Computed values

C<sub>14</sub>H<sub>18</sub>O<sub>12</sub>S<sub>2</sub>Zn (P-1), (010)-oriented surface, H (out of H<sub>3</sub>O) termination above O, H, H<sub>2</sub>O (out of H<sub>3</sub>O) and H by r²SCAN+rVV10 → azimuthally averaged tensile surface stress 0.0 N/m
yttrium platinum borocarbide (I4/mmm), (112)-oriented surface, B termination above YPt<sub>2</sub>C by DFT (r2SCAN) → azimuthally averaged tensile surface stress 2.0 N/m
La<sub>5</sub>RuSn<sub>2</sub> (Pbam), (110)-oriented surface, half a layer of La termination above Sn by DFT (r2SCAN) → azimuthally averaged tensile surface stress 0.7 N/m
Ti<sub>3</sub>O<sub>3</sub>N<sub>2</sub> (Cmcm), (100)-oriented surface, Ti<sub>3</sub>O<sub>3</sub>N<sub>2</sub> termination above Ti<sub>3</sub>O<sub>3</sub>N<sub>2</sub> by DFT (r2SCAN) → azimuthally averaged tensile surface stress 2.1 N/m
LaRh<sub>3</sub>Si<sub>2</sub> (Imma), (110)-oriented surface, half a layer of Rh termination above Si by DFT (r2SCAN) → azimuthally averaged tensile surface stress 1.2 N/m
LaNi<sub>2</sub>Si (R-3m), (10-14)-oriented surface, Ni termination above LaSi by DFT (r2SCAN) → azimuthally averaged tensile surface stress 1.6 N/m
barium ditelluride (Pnma), (001)-oriented surface, Te termination above Ba by r²SCAN+rVV10 → azimuthally averaged tensile surface stress -0.1 N/m
hexagonal lanthanum hydroxide, (11-20)-oriented surface, 2 H termination above O and O by DFT (r2SCAN) → azimuthally averaged tensile surface stress 0.5 N/m
Ti<sub>3</sub>Pd<sub>5</sub> (P4/mmm), (110)-oriented surface, Ti<sub>3</sub>Pd<sub>5</sub> termination above Ti<sub>3</sub>Pd<sub>5</sub> by DFT (r2SCAN) → azimuthally averaged tensile surface stress 1.3 N/m
C16 Zr2Ni (I4/mcm), (110) surface, ending in half a plane of Zr over Zr by DFT (r2SCAN) → azimuthally averaged tensile surface stress 1.2 N/m
BaUTiO<sub>6</sub> (P2<sub>1</sub>/c), (001)-oriented surface, O termination above TiO by DFT (r2SCAN) → azimuthally averaged tensile surface stress 0.1 N/m
NiAs-type iron monoantimonide (P6<sub>3</sub>/mmc), (11-22)-oriented surface, half a layer of Fe termination above Sb, Fe and Sb by DFT (r2SCAN) → azimuthally averaged tensile surface stress 0.0 N/m
Sc<sub>6</sub>Bi<sub>5</sub>Te (C2/m), (131)-oriented surface, Sc<sub>6</sub>Bi<sub>5</sub>Te termination above Sc<sub>6</sub>Bi<sub>5</sub>Te by r²SCAN+rVV10 → azimuthally averaged tensile surface stress 1.5 N/m
ScNb<sub>4</sub>C<sub>4</sub> (I4/m), (101)-oriented surface, Nb termination above C and Nb by DFT (r2SCAN) → azimuthally averaged tensile surface stress 0.2 N/m
Ag3MgF6 (P21/c), (001) surface, ending in Ag over F by DFT (r2SCAN) → azimuthally averaged tensile surface stress -0.1 N/m
NaTi<sub>5</sub>Se<sub>8</sub> (C2/m), (100)-oriented surface, Se termination above Ti by DFT (r2SCAN) → azimuthally averaged tensile surface stress 1.1 N/m